Simulation summary

PBEsol on r2SCAN geometries run on interstitial Co in a-SiCN:H with 21 at.% H, in charge state 0, mean value across supercells (remark: not checked against measurements; the glass is a bond-switching model; the guest binds to a flaw of the glass in some cells; charge or spin leaves the guest in some cells) finished: energy barrier to migrate 10 Å from the most stable site = 2.90 eV
HSE06 on r2SCAN+rVV10 geometries run on polar Pca2₁ orthorhombic Hf₀.₅Zr₀.₅O₂, in-plane cell vectors of the polar phase's (101) plane scaled by +1% biaxial strain, own orientation of lowest energy, one special quasi-random Hf₁₆Zr₁₆O₆₄ cell (remark: not checked against measurements) finished: shift of the highest occupied level from its position in the polar Pca2_1 film, using anion alignment = -0.02 eV, conduction-band offset relative to the polar Pca21 film (anion-aligned) = -0.03 eV
r2SCAN+rVV10 run on zero-bias junction of FE Hf₀.₅Zr₀.₅O₂(001) (Pca2_1) with O-terminated RuO₂(100) on both sides, 8 cation planes thick, ordered alloy, rutile RuO2 strained to fit the film, abrupt single-domain model, polarization counted from cubic fluorite, with 1/2 O removed and 1/2 N added for each outermost cation at its top interface, polarized toward the top interface, at the interface that the polarization points away from (remark: not checked against measurements; an electrode reconstructed; the film became distorted at an interface; the film reconstructed here) finished: area-normalised count of contacts from film oxygen to electrode ruthenium = 7.6 per nm², min. contact length (film O to electrode Ru) = 1.83 angstrom, mean separation of film O and electrode Ru atoms in contact across the interface = 1.93 angstrom, area-normalised count of contacts from film hafnium to electrode oxygen = 6.3 per nm², min. contact length (film Hf to electrode O) = 2.09 angstrom, mean separation of film Hf and electrode O atoms in contact across the interface = 2.34 angstrom
r2SCAN+rVV10 run on Pca2₁ HfO₂ with 6.25% Gd on cation sites, compensated by vacancies on 1.56% of O sites, (001) thin film, in-plane biaxial strain +1%, one Hf₃₀Gd₂O₆₃ quasirandom supercell, homogeneous ferroelectric switching along the Pbcm path in which O²⁻ penetrates the cation planes finished: mean anion displacement between the two polarization states, relative to the cations = 0.710 angstrom, path-averaged effective charge of an anion = -2.06 e
r2SCAN+rVV10 run on Si(100)-(2×1), with one H on each dimer atom, band of the rock of CH3 bonded to N (mixed with the antisymmetric deformation of CH3 bonded to N; the highest in wavenumber of 3 such; one mode per cell) at the reacting site after the step Si-H* + Mo(NtBu)2(NMe2)2 → Si-Mo(NtBu)2(NMe2)* + HNMe2, 1.2 nm² cell (remark: not checked against measurements; the product may have lower forms) finished: surface-normal component of the infrared intensity per cell = 3.2 km/mol
r²SCAN run on 2H-WSe₂, Nb_W–Hᵢ complex, 2H polytype, at the measured lattice, charge 0, C2v symmetry, local vibrational mode: the highest of 4 finished: mode kinetic energy fraction on the defect H = 1, inclination to the c axis of the motion of the hydrogen atom in the defect = 90 deg
rev-vdW-DF2 on r2SCAN+rVV10 geometries run on a-Si:H with 10 at.% H (H₁₂Si₁₀₈ model), one H2 molecule, at one cell's bottleneck, in a ring of 13 Si atoms, centred 1.4 Å from the nearest atom of the undisturbed glass, closest contact H to H 1.62 Å (remark: not checked against measurements; a learned potential made the glass; for the intact gas, which may also react with the glass) finished: energy barrier for permeation from the gas phase to the highest saddle point on the most favourable path through the glass = 0.84 eV, migration barrier from the lowest-energy site to the highest saddle point on the most favorable path through the glass = 0.85 eV
r²SCAN run on cubic Sc₂O₃ (Ia-3, #206), N_O center, N↑ − N↓ equivalent to 0 μB at q = +1 and 1 μB at q = 0 (remark: a lower electronic state was found; the carrier changes its orbital on the way; one vibration describes it poorly; such barriers missed their lab check, and real ones can be far lower) finished: classical hole capture barrier at charge 0 from the configuration coordinate diagram = 0.24 eV
binary-encounter-Bethe (BEB) theory on G0W0 levels//ωB97X-D3(BJ) run on gaseous TaCl3(OEt), name: trichloro(ethoxo)tantalum (remark: not checked against measurements) finished: maximum total electron ionization cross section σ_max = 22.4 Å², electron energy at the ionization cross section maximum = 72 eV
r2SCAN+rVV10 run on bare AlN (11-20) surface, reaction N2H4(g) → N2H3* + H* (dissociative adsorption; N2H3 goes to the Al atom and H to the N atom) at two bonded surface atoms (bare Al and bare N), 1.07 nm² supercell finished: length of the newly formed N–Al bond in the product = 1.88 angstrom, length of the newly formed H–N bond in the product = 1.02 angstrom
RPBE on r2SCAN+rVV10 geometries run on (111)-oriented polar orthorhombic HfO₂ (space group Pca2_1) between short-circuited (0001)-oriented ruthenium electrodes, 6 cation planes thick, hcp Ru strained to fit the film, abrupt single-domain model, polarization counted from cubic fluorite, with 1 O removed for each outermost cation at its top interface, polarized toward the top interface (remark: not checked against measurements) finished: ΔΦBn (top interface, vs. stoichiometric interface) = -0.65 eV
HSE06-D3(BJ)//r2SCAN+rVV10 run on hydroxylated HfO₂(-111) of the monoclinic phase, with 2.3 terminal and 2.3 bridging OH groups per nm², reaction O-H* + TiF4 → O-TiF3* + HF (first ligand exchange), 1.31 nm² supercell finished: slab LUMO energy relative to vacuum after the reaction step (any gaseous product removed) = -3.06 eV
r²SCAN run on La at the Σ7 (321)[-111] STGB of bcc Mo, areal solute density 1/0.93 nm⁻² (remark: not checked against measurements) finished: ΔE_seg,FS from substitutional bulk Mo, minimum-energy site on either fracture surface, negative if bound = -5.21 eV
PBEsol ΔSCF on HSE06 geometries run on Si(001) with an overlayer of Al₂O₃, O atom (bonded to 3 Al at 1.73 to 2.03 Å; 3.3 Å from the defect's centre; 2.5 Å into the amorphous Al2O3 from the interface) at a Si dangling bond (backed by two Si and one O) (charge -1; 0.6 Å into the Si from the interface) in a stack (remark: atoms' shifts narrowly missed their lab check; one small model of the interface) finished: O 1s binding energy shift relative to the average inside the defect-free amorphous Al₂O₃ = -1.42 eV, initial-state contribution to the O 1s core-level shift relative to the mean line position inside defect-free amorphous Al₂O₃ = -1.06 eV, core-hole relaxation contribution to the O 1s chemical shift vs. the defect-free a-Al₂O₃ interior average = -0.36 eV
r²SCAN run on IrSi (Pnma, #62), Pd diffusion via vacancies, replacing iridium, paired with an iridium vacancy, b the shortest and c the longest axis (remark: this method missed its lab check; an upper bound) finished: Q at fixed vacancy concentration = 3.10 eV
PBEsol ΔSCF on r2SCAN+rVV10 geometries run on bare β-Ga2O3(010), surface Ga atom (bonded to 5 O; 1.7 Å below the adsorbate-free surface's top heavy atom) beside intact adsorbed HfCl4, coverage 0.73 per nm² (remark: its lab check passed, but had no case like this; the surface is metastable, as it has a lower form; at best metastable, as a reacted form is lower; a bond of the surface opens) finished: Ga 2p3/2 chemical shift referenced to the substrate's own Ga 2p3/2 line = 0.36 eV